Simulation summary

Calculations on β-Ga2O3:Ti (C2/m) with [Ti] = 3.2×10²¹ cm⁻³ (8.33% of the Ga sites) (neutral impurity under periodic boundary conditions, site surrounded by 6 O, cell held at the undoped r2SCAN lattice, without spin-orbit coupling) with LAK on r²SCAN geometries (remark: not checked against measurements; one dopant per cell can't show mixed charge states) yield a host-band free-carrier density normalised to the dopant density of 0.00.
With HSE06 on r²SCAN geometries, we obtain for 4H-SiC (P63mc) with Ge on 2.78% of the Si sites (1.3×10²¹ cm⁻³) (periodic array of neutral dopants, site beside 4 C (hexagonal), at the undoped r2SCAN lattice, site symmetry 3m, no spin-orbit coupling) (remark: not checked against measurements; another form is close in energy, and other methods may prefer it) a host-band free-carrier density normalised to the dopant density of 0.00 and a theoretical gap between occupied and unoccupied bands of the doped supercell at the sampled k-points of 3.144 eV.
With DFT (r2SCAN), we obtain for ZnO in the P63mc structure containing 5.9×10²⁰ magnesium impurities per cubic centimeter on 1.39% of the zinc lattice positions (periodic dopants in charge state q = 0, undoped lattice parameters from r2SCAN, w/o SOC) (remark: not checked against measurements) a host-band free-carrier density normalised to the dopant density of 0.00.
With DFT (r2SCAN), we obtain for Si3Ge (space group P-4m2) in which Sn replaces 2.08% of the Si atoms (7.5×10²⁰ cm⁻³) (ordered alloy, periodic array of neutral dopants, site beside 2 Si and 2 Ge, at the undoped r2SCAN lattice, site symmetry mm2, no spin-orbit coupling) (remark: not checked against measurements; another form is close in energy, and other methods may prefer it) a host-band free-carrier density normalised to the dopant density of 0.00.
Calculations on GaAs (F-43m) with N replacing 1.56% of the As atoms (3.4×10²⁰ cm⁻³) (periodic dopants in charge state q = 0, undoped lattice parameters from r2SCAN, w/o SOC) with TASK on r²SCAN geometries (remark: not checked against measurements) yield a host-band free-carrier density normalised to the dopant density of 0.00.
With TASK on r²SCAN geometries, we obtain for SiGe (F-43m) with Pb replacing 3.12% of the Si atoms (7.3×10²⁰ cm⁻³) (neutral dopants arranged periodically in an ordered alloy, fixed undoped r2SCAN cell, without spin-orbit interaction) (remark: not checked against measurements) a host-band free-carrier density normalised to the dopant density of 0.00.
With TASK on r²SCAN geometries, we obtain for Fd-3m Si_(1−x)N_x with x = 1.85% (9.2×10²⁰ substitutional N atoms per cm³) (neutral impurities periodically arranged on sites of 3m symmetry, undoped crystal's r2SCAN cell dimensions, no spin-orbit interaction) (remark: not checked against measurements; another form is close in energy, and other methods may prefer it; one dopant per cell can't show mixed charge states) a host-band free-carrier density normalised to the dopant density of 0.00.